Calculated properties

DFT-r2SCAN gives α-Ga2O3 (R-3c) with Al on 3.12% of the Ga sites (1.3×10²¹ cm⁻³) (periodic array of neutral dopants, at the undoped r2SCAN lattice, no spin-orbit coupling) (remark: not checked against measurements) a shift of the valence band edge on doping (aligned at the host's cores) of 0.008 eV, a spectral weight kept by the valence band edge of 99 %, a share of the valence band edge on Al of 0.1 %, a shift of the conduction band edge on doping (aligned at the host's cores) of 0.039 eV, a spectral weight kept by the conduction band edge of 100 % and a share of the conduction band edge on Al of 0.7 %.
PBEsol (partly with r2SCAN force constants) + T-matrix and Boltzmann transport predicts that Ni on In's site in zinc-blende InAs (F-43m) (neutral, 3 unpaired electrons) (remark: the same calculation in r2SCAN missed its lab check; leaves out scattering by the defect's spin or reorientation; the change in the bonds probably reaches beyond the atoms calculated; from a small supercell, whose images affect the defect strongly; the host's gap nearly or wholly closes in this functional; sensitive to a small gap between the defect's levels) has a lattice thermal conductivity at 300 K (1e17 defects/cm³) of 20.8 W/(m K), a lattice thermal conductivity at 300 K (1e18 defects/cm³) of 20.6 W/(m K), a lattice thermal conductivity at 300 K (1e19 defects/cm³) of 19.4 W/(m K), a lattice thermal conductivity at 300 K (1e20 defects/cm³) of 13.7 W/(m K) and a lattice thermal conductivity at 300 K (1e21 defects/cm³) of 6.27 W/(m K).
rev-vdW-DF2 gives atomic H adsorbed on Al/Ni-terminated NiAl(110) precovered with 5.3 Al(CH3) per nm² (slab cell with a surface area of 0.94 nm²) a shortest bond from adsorbate H to surface Ni of 1.66 Å.
r2SCAN+rVV10 gives a single H adatom on the Pd(111) surface (remark: not checked against measurements; the slab's magnetism may be an artefact) an adsorption energy from the free atom (negative if bound) of -3.018 eV.
DFT-r2SCAN predicts that the Si-Si pair (Si_Hf–Si_Hf) in m-HfO2 (charge +1, C1 symmetry, atom: the defect's Si with the shorter distance to its nearest O, with 4 O as neighbours) has a single-atom (Einstein) wavenumber (stiffest axis, with all other atoms held) of 631 cm-1, a single-atom (Einstein) wavenumber (middle axis, with all other atoms held) of 623 cm-1 and a single-atom (Einstein) wavenumber (softest axis, with all other atoms held) of 516 cm-1.
RPBE gives an isolated germanium adatom on Ru(0001) at full hydrogen coverage of the fcc hollows (remark: not checked against measurements) an adsorption energy from the free atom (negative if bound) of -3.228 eV.
DFT-PBEsol predicts that the band of the symmetric N-H stretch of weakly hydrogen-bonded NH2 bonded to Hf and Si (one mode per cell) at the reacting site before the step N-H* + N-HfCl3* → (N)2HfCl2* + HCl (earlier: HfCl4 binds at N-H and loses Cl as HCl) on (0001)-oriented β-Si3N4 with 6.0 NH2 and 6.0 NH surface species per nm² (1.5 nm² per periodic cell) (remark: not checked against measurements) has an infrared intensity (per cell, field normal to the surface) of 1.1 km/mol.
HISS gives a Si vacancy with added 4 H near the interface of SiO2 on the polar faces of 4H-SiC (0.7 Å into the 4H-SiC from interface 1, the Si face, (0001), of 4H-SiC against SiO2) (remark: one site in one model; one charge is only metastable; the defect moves or rebonds away from this site; includes a wider rearrangement of the stack; its depth differs with its charge; the same calculation in HSE06 missed its lab check) a transition level above valence band of 4H-SiC (+4/0) of -0.79 eV.
HSEsol predicts that Cd on Ga's site next to S on N's site in wurtzite GaN (P63mc) (in its lowest form at each charge) (remark: not checked against measurements) has a lowest principal value of the elastic dipole (positive if it expands the crystal) (charge +1, Fermi level at the valence band top) of 23.0 eV, a middle principal value of the elastic dipole (positive if it expands the crystal) (charge +1, Fermi level at the valence band top) of 25.0 eV and a highest principal value of the elastic dipole (positive if it expands the crystal) (charge +1, Fermi level at the valence band top) of 28.2 eV.
ωB97M-V//r2SCAN+rVV10 predicts that EtOH adsorbed on GaAs(110), with one OH on each top Ga and one H on each top As (coverage 0.74 per nm², intact) (remark: not checked against measurements; the surface is metastable, as it has a lower form) has an adsorption energy (negative if bound) of -0.78 eV.
r2SCAN on HSE06 geometries predicts that the Na-C pair (Na_i–C_O) in α-quartz SiO2 (0 charge state, S = 1/2, symmetry close to C1) has a net spin on all the C atoms of 0.81 electrons, a net spin on all the Na atoms of 0.00 electrons, a net spin on all the O atoms of 0.15 electrons and a net spin on all the Si atoms of 0.04 electrons.
r2SCAN-D4/SMD//B3LYP-D4 with 12 explicit outer waters gives the reaction [Rh(H2O)6]³⁺ + C2H4NO2⁻ ⇌ [Rh(C2H4NO2)(H2O)4]²⁺ + 2 H2O in aqueous solution (ligand, in any protonation state: glycinate) (remark: the same calculation in ωB97M-V/SMD missed its lab check; the method's mean absolute error on like measurements is 2.9 log units; a structure keeps a stray imaginary mode) a log10 of the binding constant at 25 °C of 18.0.
harmonic transition-state theory on optB88-vdW//rev-vdW-DF2 gives Si2H6* → 2 SiH3* on Br-precovered, Si-terminated NbSi2(10-12) (6.5 Br nm⁻²) (slab cell with a surface area of 1.53 nm²) (remark: the same calculation in rev-vdW-DF2 missed its lab check on clean surfaces' barriers; the surface itself rearranges; the layer rearranges into a higher form than its reference, and a lower one may exist; only an estimate, as no saddle converged) a log10 of the backward rate constant in s⁻¹ (300 °C, per site at unit coverages) of -2.2 and a log10 of the reaction probability per collision from the gas (300 °C, if the layer doesn't block it) of -16.8.
DFT-r2SCAN gives an O atom (bonded to 1 In and 2 Zn; 3.33 Å from the defect) at an O vacancy (charge +2; the missing O was bonded to 2 In and 2 Zn; nearest metals Zn at 2.2 Å, In at 2.2 Å, Zn at 2.6 Å, In at 2.6 Å and Ga at 3.3 Å) in amorphous In-Ga-Zn-O (In:Ga:Zn = 5:1:6) (remark: such values missed their lab check; a learned potential made the glass) a quadrupole coupling C_Q of ¹⁷O of 5.40 MHz and a field-gradient asymmetry η of 0.54.
LAK on r2SCAN geometries gives cubic BN (F-43m) with C at 1.56% of the N positions and a dopant density of 1.3 × 10²¹ /cm³ (ordered neutral dopants, r2SCAN lattice parameters of the pristine host, site symmetry 3m, spin-orbit coupling neglected) (remark: not checked against measurements; another form is close in energy, and other methods may prefer it) a shift of the valence band edge on doping (aligned at the host's cores) of 0.097 eV, a spectral weight kept by the valence band edge of 79 %, a share of the valence band edge on C of 6.4 %, a spin splitting of the valence band edge (minority minus majority) of -0.104 eV, a shift of the conduction band edge on doping (aligned at the host's cores) of 0.039 eV and a spectral weight kept by the conduction band edge of 100 %.
r2SCAN on HSE06 geometries gives a defect pair of a substitutional vanadium impurity at the Si site and a substitutional As impurity at the Si site in 4H-SiC (P63mc, hexagonal) (4H polytype, charge 0, spin 1, on the hexagonal site of Si and the quasi-cubic site of Si, about Cs symmetry, nucleus: V with 4 C at 2.01 to 2.07 Å, part of the defect and with the most spin) a net spin on the atom (in its Voronoi cell) of 1.803 electrons.
ωB97M-V//ωB97X-D3(BJ) predicts that the gas-phase protolysis Ti(N(CH3)2)3Cp + CH3OH → Ti(N(CH3)2)2(CH3O)Cp + HN(CH3)2 has a Eckart tunneling factor at the highest transition state (100 °C) of 1.3, a Eckart tunneling factor at the highest transition state (200 °C) of 1.2, a Eckart tunneling factor at the highest transition state (300 °C) of 1.1 and a Eckart tunneling factor at the highest transition state (400 °C) of 1.1.
r2SCAN with HSE06 band edges predicts that interstitial Pd in ordered In0.125Al0.875N (Cm, monoclinic) (ordered alloy, chemical potentials referenced to the elemental phases) (remark: a lower state may be missing; not checked against measurements) has a formation energy with Fermi level in mid gap of 5.43 eV and a most stable charge with Fermi level in mid gap of 0.00 e.
DFT-r2SCAN gives cubic ZnS (F-43m) with Ga at 6.25% of the Zn positions and a dopant density of 1.6 × 10²¹ /cm³ (periodic dopants in the neutral charge state, lattice vectors of the r2SCAN-relaxed undoped host, spin-orbit effects omitted) (remark: not checked against measurements; its carriers are neither clearly free nor bound) a computed mean energy of the majority-spin impurity band in the gap (above the valence band edge) of 2.58 eV, a computed bottom of the majority-spin impurity band in the gap (above the valence band edge) of 2.18 eV, a computed top of the majority-spin impurity band in the gap (above the valence band edge) of 2.64 eV, a filling of the majority-spin impurity band in the gap of 98 %, a share on Ga of the majority-spin impurity band in the gap of 39 % and a share on Ga's neighbors of the majority-spin impurity band in the gap of 45 %.
DFT-HSE06 gives a Ga atom (bonded to 4 O at 1.82 to 1.93 Å; 2.8 Å from the defect's centre; 0.8 Å into the amorphous InGaZn4O7 from the interface) at an O vacancy (charge +2; 0.6 Å into the amorphous InGaZn4O7 from the interface) in a stack of amorphous HfO2 film on amorphous InGaZn4O7 (remark: one small model of the interface; includes a wider rearrangement of the stack) an intrinsic-atomic-orbital (IAO) charge of Ga (ground state) of 0.98 e.
G0W0@ωB97X-D3(BJ)//ωB97X-D3(BJ) predicts that gaseous Rh(thd)(CO)2 (name: dicarbonyl(2,2,6,6-tetramethyl-3,5-heptanedionato)rhodium) (remark: not checked against measurements) has a binding energy of occupied level 37 (counted from the highest, with levels of like energy grouped) of 31.4 eV and a binding energy of occupied level 38 (counted from the highest, with levels of like energy grouped) of 34.9 eV.
G0W0@ωB97X-D3(BJ)//ωB97X-D3(BJ) predicts that gaseous IrF2Cl2 (name: dichlorodifluoroiridium) (remark: not checked against measurements) has a binding energy of occupied level 13 (counted from the highest, with levels of like energy grouped) of 15.2 eV, a binding energy of occupied level 14 (counted from the highest, with levels of like energy grouped) of 15.3 eV, a binding energy of occupied level 15 (counted from the highest, with levels of like energy grouped) of 15.8 eV, a binding energy of occupied level 16 (counted from the highest, with levels of like energy grouped) of 15.8 eV, a binding energy of occupied level 17 (counted from the highest, with levels of like energy grouped) of 16.0 eV and a binding energy of occupied level 18 (counted from the highest, with levels of like energy grouped) of 16.5 eV.
r2SCAN with semicore states gives an O atom (bonded to 3 Ga at 1.86 to 1.88 Å) (the 3rd highest in coupling of 3 such) in Ga-Zn-O in the amorphous phase (Ga:Zn at. ratio 2:1) (quenched sample no. 8, free of defects) (remark: such values missed their lab check; a learned potential made the glass) a quadrupole coupling C_Q of ¹⁷O of 5.27 MHz.
DFT-r2SCAN predicts that an O atom (bonded to 1 In and 2 Ga; 2.98 Å from the defect) at interstitial H (charge -1; as H on metal; nearest metals Ga at 1.5 Å, Ga at 2.6 Å, Ga at 2.7 Å, In at 2.8 Å and Ga at 3.1 Å) in In-Ga-O in the amorphous phase (In:Ga at. ratio 1:5) (remark: such values missed their lab check; a learned potential made the glass; usually not the lowest form at this charge; includes a lasting rearrangement of the glass; the sign means little, as η is near 1) has a quadrupole coupling C_Q of ¹⁷O of 2.73 MHz and a field-gradient asymmetry η of 0.95.
r2SCAN molecular dynamics predicts that the recoil ejection of Si from the surface of Si(100)-2×1 fully covered by Cl-Si-Si-Cl dimers (kick along the outward normal to Si, 4 Si-Si bonds to the surface, 3.15 Å below the highest atom, 1.18 nm² cell at 0 K, one trajectory at 13.44 eV recoil) has a kinetic energy of the Si along the normal (at 203.5 fs) of 0.27 eV.
DFT-r2SCAN predicts that N on O's site next to Sr on Zr's site in monoclinic ZrO2 (P21/c) (charge -1, at a 3-fold site of O, C1 symmetry) has a bond length N-O (at the defect) of 1.521 Å and a net spin moment of 0 μB.
PBEsol on r2SCAN+rVV10 geometries gives a rutile TiO2 supercell of 16 formula units with 1 Ti replaced by Zn and another 1 Zn added interstitially (lowest-energy configuration found, relaxed to zero stress, space group Cm, parent rutile axes with a ≤ b) (remark: this method missed its lab check; the rutile cell can't hold a distortion that may lower it) an optical permittivity along a of 6.78, an optical permittivity along b of 6.81 and an optical permittivity along c of 8.04.
PBE0-D3(BJ)/SMD//B3LYP-D4 with no outer waters predicts that the aqueous conversion of [Ba(C2H4O7P2)(H2O)4]²⁻ (distorted capped trigonal prismatic, singlet, ligand bound by 3 phosphoryl O, protonated at alcohol O) to [Ba(C2H4O7P2)(H2O)6]²⁻ (dodecahedral, singlet, ligand bound by 2 phosphoryl O, protonated at alcohol O) (balanced by liquid water; ligand, in any protonation state: 1-hydroxyethane-1,1-diphosphonate) (remark: not checked against measurements) has a standard Gibbs energy change at 25 °C of 12.5 kJ/mol.
PBEsol + Landauer transport predicts that F at the Σ3(112)[1-10] symmetric tilt GB in fcc Al (occupying Al lattice sites, 5.12 solutes per nm²) (remark: the same calculation in r2SCAN missed its lab check on pure metals' clean boundaries; the solute changed the boundary's structure; may not be converged) has a specific resistance added to the clean boundary's of 0.383 fΩ m², a specific resistance of 0.679 fΩ m², a mean electron reflection probability of 50.4 % and a Landauer conductance per area of 0.7419 ×10¹⁵ S/m².
rev-vdW-DF2//r2SCAN+rVV10 predicts that a neutral S atom on As's site in bare GaAs(111)B-(2×2) (in-plane supercell area 1.66 nm²) (remark: r2SCAN+rVV10 missed its lab check) has a segregation energy from the fifth atomic layer to the top atomic layer (a threefold site) (negative if favourable) of -0.39 eV.
r2SCAN+rVV10 predicts that a free-standing (111) film of 6 cation layers cut from polar orthorhombic (Pca21) ZrO2 (polar axis c, with 1 × (OH⁻ added on the positive face and H⁺ added on the negative face), doped with 1 Si for Zr per 46 Å² cell, dopants in the middle layers) (remark: not checked against measurements) has a mean change on doping in the bond vectors of cation layer 1 (counted from the polarization's positive face) of 0.02 Å, a mean change on doping in the bond vectors of cation layer 2 (counted from the polarization's positive face) of 0.04 Å, a mean change on doping in the bond vectors of cation layer 3 (counted from the polarization's positive face) of 0.12 Å, a mean change on doping in the bond vectors of cation layer 4 (counted from the polarization's positive face) of 0.41 Å, a mean change on doping in the bond vectors of cation layer 5 (counted from the polarization's positive face) of 0.25 Å and a mean change on doping in the bond vectors of cation layer 6 (counted from the polarization's positive face) of 0.10 Å.
DFT-HSE06 predicts that an O vacancy with added N near the interface of SiO2 on the (001) surface of Si (model 3) (5.6 Å into the a-SiO2 from interface 1) (remark: one site in one model) has a net spin moment (charge state -1) of 0.00 μB, a length of the N atom's shortest bond, to Si (charge state -1) of 1.613 Å and an intrinsic atomic orbital (IAO) charge of the N atom (charge state -1) of -1.24 e.